Calculated properties

According to DD-r²SCAN, Li on Ga's site in β-Ga2O3 (C2/m) (in its lowest form at each charge) (remark: not checked against measurements) has a trace of the relaxation volume tensor for q = -2, EF at the VBM of 3.2 Å3, a V_rel (q = -2, EF = CBM) of -11.2 Å3, a biaxial strain coefficient of the formation energy ((001) plane, tensile strain positive) in charge state -2, Fermi energy at the valence-band maximum of -66 meV/% and a ∂E_form/∂ε for [100] uniaxial loading with free lateral relaxation, tensile strain positive, charge -2, Fermi energy at the VBM of -5 meV/%.

At the PBEsol level, polar orthorhombic (Pca21) ZrO2 with Sc on 6.25% of the cation sites and compensating vacancies on 1.56% of the O sites ((111)-oriented film at +3% epitaxial strain, biaxial, one Zr30Sc2O63 special quasirandom structure, uniform switching through the Pbcm phase, oxygen ions passing through the cation planes) (remark: the same calculation in r2SCAN+rVV10 missed its lab check; the polar phase is strongly distorted; real films switch at far lower fields) shows an intrinsic Ec from the steepest slope of the path (forward) of 16.0 MV/cm and a backward intrinsic coercive field (maximum-slope estimate from the switching path) of 16.4 MV/cm.

According to PBEsol ΔSCF on r²SCAN+rVV10 geometries, a Cl atom (in Cl2MoO; bonded to Mo, and to Co of the surface) of the adsorbed product of the step MoO2Cl2 → MoOCl2* + O* on clean (0001) surface of cobalt (adsorbed at a surface density of 1.19 × 10¹⁴ per cm²) (remark: not checked against measurements; the product may have lower forms) has a Cl 2p3/2 binding energy plus the adsorbate-free surface's work function minus the 2p3/2 binding energy of Cl bonded to Mo in gaseous MoO2Cl2 of -2.66 eV.

At the optB88-vdW//rev-vdW-DF2 level, the dissociation of adsorbed Mo(CH2CHCHCH2)3 into adsorbed Mo(CH2CHCHCH2)2(CH2CHCCH2) and H on Mo(110) (remark: the same calculation in rev-vdW-DF2 missed its lab check) shows a forward activation barrier from the adsorbed reactant of 0.52 eV and a transition-state level on the energy profile, with the gas-phase reactant as zero of -5.19 eV.

According to rev-vdW-DF2, the reaction Pt(CH3)3Cp(g) + 2 SiH3Cl(g) → PtSi(s) + CpH(g) + SiCl2(g) + 3/2 C2H4(g) + 4 H2(g) (remark: this method missed its lab check, putting depositions too far uphill) has an electronic contribution to the reaction energy of 0.00 eV, a reaction free energy at 200 °C with each gas at 1 bar of -3.03 eV, a reaction free energy at 300 °C with each gas at 1 bar of -3.57 eV and a reaction free energy at 400 °C with each gas at 1 bar of -4.11 eV.

According to r²SCAN+rVV10, a shorted MFM stack of RuAl(110)/o-Hf0.5Zr0.5O2(001) (Pca21)/RuAl(110) (single-domain ordered-alloy film of 6 cation layers, abrupt interfaces, CsCl-type RuAl coherently strained to the film, cubic fluorite as the polarization reference) (remark: this method missed its lab check; the film is so thin that its interfaces distort its middle; includes any change in the interface's bonding) has an electron barrier change ΔΦn upon polarization switching (away from the electrode minus toward it) of 0.10 eV, a Φn(P away from electrode) − Φn(P toward electrode), scaled to a thick film of 0.11 eV and an effective screening length λ of 0.009 Å.

At the ωB97M-V//ωB97X-D3(BJ) level, the gas-phase dissociation SiH3(tBu)⁺ → SiH3 + tBu⁺ (remark: not checked against measurements) shows a reaction energy for dissociation at 0 K of 1.03 eV.

According to r²SCAN+rVV10, MoO2Cl2 adsorbed on the clean p(2×2) Si0.5Ge0.5(100) surface with buckled dimers (not dissociated, surface concentration 0.82E14 cm-2) (remark: one random arrangement of the alloy; at best metastable, as a reacted form is lower in r2SCAN+rVV10) has a surface deformation energy of 0.89 eV, an adsorbate distortion energy of 1.95 eV, an interaction energy between the distorted adsorbate and distorted surface of -5.12 eV, a non-local van der Waals contribution to the adsorption energy of -0.34 eV, a change in zero-point energy upon adsorption of 0.01 eV and an ω_max of the adsorbate (harmonic) of 1034 cm⁻¹.